Calculated properties

## aqueous complexation reaction [Ru(NH3)3(H2O)3]3+ + NH3 = [Ru(NH3)4(H2O)2]3+ + H2O
PBE0-D3(BJ)/SMD//B3LYP-D4 with no outer waters results
remark: the same calculation in ωB97M-V/SMD missed its lab check; the method's mean absolute error on like measurements is 8.8 log units
log₁₀ K_bind (25 °C): 10.8

## the aqueous equilibrium [Pb(H2O)6]²⁺ + F⁻ ⇌ [PbF(H2O)3]⁺ + 3 H2O
LC-ωPBE-D3(BJ)/SMD//B3LYP-D4 with no outer waters results
remark: the same calculation in ωB97M-V/SMD missed its lab check; the method's mean absolute error on like measurements is 8.8 log units
log₁₀ K_bind (25 °C): 18.0

## reaction of [Sn(H2O)5]²⁺ with C2H4NO2⁻ in water to give [Sn(C2H4NO2)(H2O)2]⁺ and 3 H2O, ligand, in any protonation state: glycinate
DLPNO-CCSD(T)/CBS//B3LYP-D4 plus ωB97M-V/SMD solvation with no outer waters results
remark: the same calculation in ωB97M-V/SMD missed its lab check; the method's mean absolute error on like measurements is 9.5 log units
log₁₀ K_bind (25 °C): 20.3

## [Fe(H2O)6]^3+ + CHN4^- <=> [Fe(CH2N4)(OH)(H2O)4]^2+ + H2O (aqueous), ligand, in any protonation state: tetrazolate
LC-ωPBE-D3(BJ)/SMD//B3LYP-D4 with no outer waters results
remark: the same calculation in ωB97M-V/SMD missed its lab check; the method's mean absolute error on like measurements is 8.8 log units
log₁₀ K_bind (25 °C): 15.7